DFT results

[ωB97M-V//ωB97X-D3(BJ)] gas-phase dissociation AlCl(NHMe)⁻ → AlCl⁻ + NHMe (remark: not checked against measurements): fragmentation energy at 0 K = 3.78 eV